Simulation summary

Task: estimate the DFT-PBEsol result for TaGaAs [P4/nmm].
Answer: shear modulus 90 GPa and Young's modulus 227 GPa

Q: What does r2SCAN+rVV10 give for V2Mo2O11 [P1]?
A: The energy above competing phases is 21 meV/atom.